Simulation summary

| crystal | symmetry | case | theory | cell volume per atom [A^3/atom] |
|---|---|---|---|---|
| WTeMoO9 | #164 | P-3m1 order with 0% unlike pairs | PBEsol | 13.5 |
| NiCoB | #46 | +0.8% biaxial strain in the (001) plane | PET-OMat-S (machine-learned potential) | 8.8 |
| Ti3ZrSi3Ge | #6 | - | PBEsol | 15.5 |
| SiGe | #156 | at 4 GPa | PET-OMat-S (machine-learned potential) | 20.9 |
| CuNi2Co | #10 | - | EAM (force field) | 11.2 |
| Pb4Pd | #68 | -1% uniaxial strain along [010] | EAM (force field) | 28.9 |
| Nb2TaCN2 | #187 | - | MACE-MPA-0 (machine-learned potential) | 11.1 |
| W2GeSi3 | #38 | +0.8% biaxial strain in the (001) plane | PET-OMat-S (machine-learned potential) | 14.3 |
| CoMnNa14O9 | #143 | - | PBE+U | 14.6 |
| AlGaZn3O6 | #160 | +3% uniaxial strain along [0001] | PBEsol | 11.0 |
| Na5Cl3I2 | C2/m | -0.5% biaxial strain in the (001) plane | PBE | 27.6 |
| NbTaN2 | #156 | - | PBE | 13.2 |
| ZnSnN2 | P-6m2 | - | PET-MAD-S 1.6 (machine-learned potential) | 12.8 |
| Ni4Cd3Si3 | Pm | +1.6% biaxial strain in the (100) plane | PBEsol | 14.7 |
| Co3Ru3MoTi | #99 | - | PBEsol | 12.5 |
| In3PSb2 | #44 | +0.75% uniaxial strain along [100] | PBEsol | 31.4 |